Simulation summary

| Compound | Symmetry | Case | Method | Remark | Result |
|---|---|---|---|---|---|
| a-In–Ga–Zn–O with cation ratio In:Ga:Zn = 1:1:2 | - | O atom (bonded to 2 Ga and 1 Zn; 3.02 Å from the defect) at an O vacancy holding one H (charge +1; as H on metal; the missing O was bonded to 2 Ga and 1 Zn; nearest metals Ga at 1.8 Å, Zn at 2.2 Å, Ga at 2.9 Å, Zn at 3.1 Å and Zn at 3.2 Å) | r²SCAN | not checked against measurements; a learned potential made the glass; includes a lasting rearrangement of the glass; without the cell's charged background, about 0.2 eV higher per unit of positive charge; with the core hole its sign may differ | O 1s XPS binding energy shift (initial-state approximation) referenced to the mean of all O sites in the defect-free film 0.17 eV; O 1s binding energy shift in the initial-state approximation, relative to the same atom without the defect -0.04 eV |
| 4H-carborundum | - | fluorine interstitial defect, 4H polytype, charge +1, no free-carrier scattering, 1e20 defects/cm³ | PBEsol (partly with r²SCAN force constants) + T-matrix and Boltzmann transport | the same calculation in r2SCAN missed its lab check on dopants that give free carriers; the defect's scattering is probably a little low; rough, as an atom is too loosely held to be harmonic | κ_lat perpendicular to c at 300 K 239 W/m-K; lattice contribution to the thermal conductivity in the c direction at 300 K 221 W/m-K |
| WO3 | P21/c | Be on W's site | DD-RSH-CAM | the carriers may be the host's own; a charge may not be stable | ε(+/2+) − Ev 0.80 eV; Ec − ε(+/2+) 3.06 eV |
| WS2 (tungsten(IV) sulfide) | - | primary S recoil, 2H polytype, bonded to 3 W, 150-atom cell at 0 K, at r2SCAN+rVV10's lattice, kicked along [-1 0.04 0.96 0.42], 4° from pointing at a bonded neighbour, on a line that passes 0.2 Å from the W atom 2.4 Å ahead, one trajectory after a recoil of 17.2 eV | r²SCAN molecular dynamics | - | recoil atom kinetic energy after 39.36 fs 6.68 eV; recoil atom kinetic energy after 58.39 fs 2.88 eV; recoil atom kinetic energy after 87.58 fs 0.62 eV; recoil atom kinetic energy after 135.36 fs 0.73 eV; recoil atom kinetic energy after 196.19 fs 0.60 eV; recoil atom kinetic energy after 297.05 fs 0.04 eV |
| W(NtBu)2(NMe2)2 adsorbed on bare AlN(10-10) | - | coverage 0.59 per nm², intact | r²SCAN+rVV10 | not checked against measurements; at best metastable, as a reacted form is lower in r2SCAN+rVV10 | ΔE_ads (negative means binding) -4.84 eV |
| hydroxylated monoclinic ZrO2(-111), with 4.5 bridging OH per nm² | - | band of the Zr-O stretch of O bonded to Mo and Zr (mixed with the antisymmetric Zr-O stretch of O bonded to Mo and three Zr; Mo-O stretch of O bonded to Mo and three Zr; one mode per cell) at the reacting site after the step O-H* + MoO2Cl2 → O-MoO2Cl* + HCl, 1.3 nm² cell | GGA-PBEsol | not checked against measurements; the product may have lower forms; less sure, as it couples to atoms that were held; rough, from few k-points | IR intensity per cell summed over both in-plane directions 200 km/mol |
| atomic I adsorbed on Si-terminated CoSi2(111) precovered with 2.7 Me-amd per nm² | - | 1.49 nm² cell, Me-amd: N,N'-dimethylacetamidinate | rev-vdW-DF2 | this method missed its lab check on clean surfaces; the layer rearranges into a lower form than its reference; the layer has a lower arrangement that the search missed | binding energy to the surface (negative if bound) -2.81 eV |
| Al7InN8 | Cm, monoclinic | strontium substituting for aluminum, an ordered alloy, on the 2a site with 4 N neighbours at a mean 1.91 Å | r²SCAN | this charge state isn't settled | strontium Bader net charge at a total defect charge of +1 1.45 e |
| clean RuAl(110) surface | - | ordered monolayer of the carboxylic acid C7H5F9O2 (R-COOH → RCOO* + ½ H2, R = 1H,1H,2H,2H-perfluorohexyl), 3.19 molecules per nm², 2 per cell | BEEF-vdW on rev-vdW-DF2 geometries | not checked against measurements; r2SCAN+rVV10's magnetism here may be an artefact | reaction energy per molecule relative to the uncoated surface and gas-phase molecules (negative = favorable) -1.52 eV; work function of the unfunctionalized surface 4.91 eV |
| Cu(100) (clean surface) | - | ordered monolayer of the thiol C11H22S (R-SH → RS* + ½ H2, R = undec-10-enyl), 5.26 molecules per nm², 2 per cell | r²SCAN+rVV10 on rev-vdW-DF2 geometries | this kind of calculation missed its lab check; without the metal adatoms that real thiolates bind; such changes were mostly too negative | overlayer-induced change in work function ΔW -1.46 eV |
| SiMe3(NMe2) adsorbed on α-cristobalite SiO2(101) with 4.9 Si-H per nm² | - | coverage 0.61 per nm², intact | r²SCAN+rVV10 | - | slab deformation energy 0.01 eV; adsorbate deformation energy 0.02 eV; interaction term of the adsorption energy, with adsorbate and surface in their deformed geometries -0.46 eV; nonlocal dispersion component of E_ads -0.33 eV |
| bare Cu2O(111) | - | C atom (in CH3Al; bonded to 3 H and Al) of reacted AlMe3 (split into CH3Al (on O), CH3 (on O) and CH3CuO (with CuO from the slab, with no bond to the surface)), coverage 0.81 per nm² | r²SCAN ΔSCF on r²SCAN+rVV10 geometries | not checked against measurements; another termination may be more stable; the surface is metastable, as it has a lower form; includes a rearrangement of the slab; other products may be lower | C 1s CLS (reference: C bonded to 3 H and Al in TMAl gas) -0.68 eV; initial-state shift ΔE_init(C 1s) relative to C bonded to 3 H and Al in a free AlMe3 molecule 0.59 eV; C 1s CLS final-state contribution (ref. C bonded to 3 H and Al, gaseous TMA) -1.27 eV |
| non-crystalline Al2O3 layer over a non-crystalline SiO2 underlayer | - | Al atom (bonded to 4 O at 1.70 to 1.89 Å; 2.9 Å from the defect's centre; 3.2 Å into the amorphous Al2O3 from the interface) at an O vacancy with added 2 H (charge +2; 0.4 Å into the amorphous Al2O3 from the interface) in a stack | PBEsol ΔSCF on HSE06 geometries | atoms' shifts narrowly missed their lab check; one small model of the interface; includes a wider rearrangement of the stack; the frozen core made Al's shifts 12% off in test molecules | Al 2p binding energy shift with respect to the same atom without the defect 2.05 eV; Al 2p chemical shift due to initial-state effects, relative to the same atom in the defect-free system 2.13 eV; final-state component of the Al 2p CLS vs. the same atom in the defect-free cell -0.08 eV |
| CH3N* → CH2N* + H* on Al/Cu-terminated η2-CuAl(001) (axes b < c < a) | - | - | harmonic transition-state theory on RPBE//rev-vdW-DF2 | - | log10 of the rate constant of the forward reaction in s⁻¹ at 200 °C 8.8; log10 of the rate constant of the forward reaction in s⁻¹ at 300 °C 9.4; log10 of the rate constant of the forward reaction in s⁻¹ at 400 °C 9.9; log10 kb (s⁻¹ per site, unit coverages) at 300 °C 10.0 |
| reaction Si2Cl6* → SiCl2SiCl3* + Cl* on Si-terminated C54-TiSi2(111) precovered with 3.3 (Cp) per nm² | - | 1.82 nm² cell | optB88-vdW//rev-vdW-DF2 | the same calculation in rev-vdW-DF2 missed its lab check on clean surfaces' barriers; the barrier may be too high, as the path starts above the reactants' lowest state; the barrier may be too low, as DFT didn't follow the whole path | intrinsic activation energy of the surface step, from the adsorbed reactant 1.38 eV; energy of the activated complex relative to the reactant in the gas phase 0.57 eV |
| the reaction RuCl2(CO)3* → RuCl(CO)3* + Cl* on Ru(0001) precovered with 3.9 C2H5 per nm² | - | 1.02 nm² cell | harmonic transition-state theory on optB88-vdW//rev-vdW-DF2 | the same calculation in rev-vdW-DF2 missed its lab check on clean surfaces' barriers; the saddle has no imaginary mode on a rigid slab; the layer rearranges into a higher form than its reference, and a lower one may exist; may be too fast, as any rise to the separated fragments isn't counted | log10 of the rate constant of the forward reaction in s⁻¹ at 200 °C 8.9; log10 of the rate constant of the forward reaction in s⁻¹ at 300 °C 9.5; log10 of the rate constant of the forward reaction in s⁻¹ at 400 °C 9.9; log₁₀ of the reaction probability per gas-surface collision at 300 °C, without blocking by the layer 0.0 |